Q: What does PET-OMat-S (machine-learned potential) give for Zn$_{2}$PdLaSi (Imm2, orthorhombic)?
A: The bulk modulus B is 88 GPa.

Task: estimate the PET-MAD-S 1.6 (machine-learned potential) result for ZnAl$_{2}$Ga$_{2}$RuSc$_{3}$ (Amm2, orthorhombic).
Answer: bulk modulus B 88 GPa

Q: What does MACE-MPA-0 (machine-learned potential) give for La2AsSb (P63/mmc)?
A: The bulk modulus B is 51 GPa.

Q: What does PET-OMat-S (machine-learned potential) give for ZnBeS$_{2}$ (Cm, monoclinic)?
A: The bulk modulus B is 78 GPa.

Task: estimate the SevenNet-0 (machine-learned potential) result for NbZrN (P4/nmm, tetragonal).
Answer: bulk modulus B 150 GPa

Task: estimate the PET-OMAD-S (machine-learned potential) result for Zn$_{3}$Cd$_{3}$S$_{2}$TeSe$_{3}$ (Pm, monoclinic).
Answer: bulk modulus B 56 GPa

Task: estimate the EAM (force field) result for AlCoTa$_{4}$ (P4/mcc, tetragonal).
Answer: bulk modulus B 152 GPa

Task: estimate the PET-OMat-S (machine-learned potential) result for CrLiRb$_{2}$I$_{6}$ (P-3m1, trigonal).
Answer: bulk modulus B 8 GPa

Task: estimate the AM05 result for Ni$_{2}$W (P6/mmm, hexagonal).
Answer: bulk modulus B 281 GPa

Task: estimate the DFT (PBEsol) result for In$_{2}$CoZr$_{6}$ (P-62m, hexagonal).
Answer: bulk modulus B 108 GPa

Task: estimate the PET-OMat-S (machine-learned potential) result for V4Mo5 (I4/mmm).
Answer: bulk modulus B 221 GPa

Q: What does SevenNet-0 (machine-learned potential) give for Zr$_{2}$Hf$_{3}$C$_{5}$ (I4/mmm, tetragonal)?
A: The bulk modulus B is 250 GPa.

Q: What does GFN1-xTB (tight binding) give for SnSi$_{2}$N$_{4}$ (P2$_{1}$/m, monoclinic) (remark: doubtful: it relaxed to a cell whose proportions differ from the given one's by over 8%)?
A: The bulk modulus B is 110 GPa.

Q: What does DFT (PBEsol) give for Ga$_{4}$AuAgCu$_{2}$O$_{8}$ (C2/m, monoclinic)?
A: The bulk modulus B is 165 GPa.

Q: What does PET-MAD-S 1.6 (machine-learned potential) give for Cd6S5Te (C2)?
A: The bulk modulus B is 56 GPa.

Q: What does DFT (PBEsol) give for BiCuSF$_{2}$ (Cmcm, orthorhombic)?
A: The bulk modulus B is 48 GPa.

Task: estimate the PET-OMAD-S (machine-learned potential) result for Zn2C2P3N (Cc).
Answer: bulk modulus B 30 GPa

Task: estimate the r2SCAN meta-GGA result for KHBr2 (I4/mcm).
Answer: bulk modulus B 14 GPa

Q: What does HSE06 hybrid DFT give for Hf$_{2}$SiGeO$_{8}$ (I-4m2, tetragonal)?
A: The bulk modulus B is 233 GPa.

Task: estimate the PET-OMAD-S (machine-learned potential) result for Lu$_{3}$LaTe$_{2}$SeS (Pm, monoclinic).
Answer: bulk modulus B 64 GPa

Q: What does PET-MAD-S 1.6 (machine-learned potential) give for Na$_{3}$Fr$_{2}$I$_{5}$ (C2/m, monoclinic)?
A: The bulk modulus B is 13 GPa.

Q: What does DFT (PBEsol) give for Zn$_{3}$HgS$_{3}$Se (R3m, rhombohedral)?
A: The bulk modulus B is 69 GPa.

Task: estimate the DFT (PBEsol) result for Zn$_{4}$CdMgS$_{2}$Se$_{4}$ (P1, triclinic).
Answer: bulk modulus B 63 GPa

Q: What does r2SCAN meta-GGA give for CoScGe (P-62m, hexagonal)?
A: The bulk modulus B is 141 GPa.